| formula | system | functional | highest Hirshfeld spin density on any one CO ligand | NMe3 Hirshfeld spin population |
|---|---|---|---|---|
| gaseous W(CO)5(NMe3)⁺ | doublet, cation of: pentacarbonyl(trimethylamine)tungsten | ωB97X-D3(BJ) | 0.13 | 0.04 |